rev-vdW-DF2 predicts that Ru_Ir in IrSi(011) (Si-terminated, site depth 0.6 Å) (crystal axes b, a, c in order of increasing length) has a height of Ru above the clean surface's top atoms of -0.53 Å, a displacement of Ru from the lattice site of 0.09 Å, a distance from Ru to the nearest Si of 2.36 Å, a distance from Ru to the nearest Ir of 2.82 Å, a Bader charge of Ru of -0.71 e and a largest displacement of a host atom of 0.11 Å.
rev-vdW-DF2 predicts that Ru in place of one Pt atom 1.0 Å below the Si-terminated PtSi(011) surface (axes b < a < c) has a height of Ru above the clean surface's top atoms of -0.96 Å, a displacement of Ru from the lattice site of 0.03 Å, a distance from Ru to the nearest Si of 2.31 Å, a Bader charge of Ru of -0.77 e and a largest displacement of a host atom of 0.18 Å.
rev-vdW-DF2 gives Ru in place of one Zr atom 1.1 Å below the Si-terminated ZrSi2(021) surface (axes c < a < b) a height of Ru above the clean surface's top atoms of -1.52 Å, a displacement of Ru from the lattice site of 0.51 Å, a distance from Ru to the nearest Si of 2.41 Å, a Bader charge of Ru of -0.65 e and a largest displacement of a host atom of 0.58 Å.
rev-vdW-DF2 gives Ru filling a single Ni vacancy 0.7 Å beneath the δ-Ni2Si(100) surface with Ni termination (crystal axes b, a, c in order of increasing length) a height of Ru above the clean surface's top atoms of -0.51 Å, a displacement of Ru from the lattice site of 0.16 Å, a distance from Ru to the nearest Si of 2.32 Å, a distance from Ru to the nearest Ni of 2.62 Å, a Bader charge of Ru of -0.79 e and a largest displacement of a host atom of 0.12 Å.
rev-vdW-DF2 predicts that ruthenium replacing one molybdenum atom 4.6 Å beneath the silicon-terminated (10-11) face of hexagonal MoSi2 has a height of Ru above the clean surface's top atoms of -4.61 Å, a displacement of Ru from the lattice site of 0.07 Å, a distance from Ru to the nearest Si of 2.54 Å, a Bader charge of Ru of -0.63 e and a largest displacement of a host atom of 0.08 Å.
rev-vdW-DF2 predicts that one Ru dopant at a first-layer Pd lattice site of the Pd(100) slab (remark: magnetic, but relaxed without spin) has a height of Ru above the clean surface's top atoms of -0.23 Å, a displacement of Ru from the lattice site of 0.23 Å, a distance from Ru to the nearest Pd of 2.60 Å, a Bader charge of Ru of 0.29 e and a largest displacement of a host atom of 0.13 Å.
rev-vdW-DF2 gives Ru in place of one Al atom in the top plane of the Al/Ni-terminated NiAl(110) surface a height of Ru above the clean surface's top atoms of -0.08 Å, a displacement of Ru from the lattice site of 0.08 Å, a distance from Ru to the nearest Ni of 2.53 Å, a distance from Ru to the nearest Al of 2.72 Å, a Bader charge of Ru of -0.55 e and a largest displacement of a host atom of 0.16 Å.
rev-vdW-DF2 predicts that Ru in place of one Ni atom in the top plane of the ferromagnetic Ni(100) surface has a height of Ru above the clean surface's top atoms of 0.13 Å, a displacement of Ru from the lattice site of 0.13 Å, a distance from Ru to the nearest Ni of 2.49 Å, a Bader charge of Ru of -0.03 e, a change in the slab's magnetic moment of 0.9 μB and a largest displacement of a host atom of 0.03 Å.
rev-vdW-DF2 gives the Al-terminated Al3Ta(110) slab with Ru substituted at one Al site 4.0 Å below the surface a height of Ru above the clean surface's top atoms of -3.82 Å, a displacement of Ru from the lattice site of 0.14 Å, a distance from Ru to the nearest Ta of 2.63 Å, a distance from Ru to the nearest Al of 2.75 Å, a Bader charge of Ru of -1.75 e and a largest displacement of a host atom of 0.07 Å.
rev-vdW-DF2 gives Ru in place of one Si atom in the top plane of the Si-terminated CoSi2(111) surface (Ru relaxes off the site) a height of Ru above the clean surface's top atoms of -2.18 Å, a displacement of Ru from the lattice site of 2.18 Å, a distance from Ru to the nearest Si of 2.44 Å, a distance from Ru to the nearest Co of 2.64 Å, a Bader charge of Ru of -0.73 e and a largest displacement of a host atom of 0.31 Å.
rev-vdW-DF2 gives Ru in place of one Mo atom 4.4 Å below the Mo(110) surface a height of Ru above the clean surface's top atoms of -4.38 Å, a displacement of Ru from the lattice site of 0.01 Å, a distance from Ru to the nearest Mo of 2.74 Å, a Bader charge of Ru of -0.74 e and a largest displacement of a host atom of 0.04 Å.
rev-vdW-DF2 gives substitutional Ru at a site 4.5 Å below the Ti(0001) surface (remark: magnetic, but relaxed without spin) a height of Ru above the clean surface's top atoms of -4.56 Å, a displacement of Ru from the lattice site of 0.53 Å, a distance from Ru to the nearest Ti of 2.60 Å, a Bader charge of Ru of -2.11 e and a largest displacement of a host atom of 0.45 Å.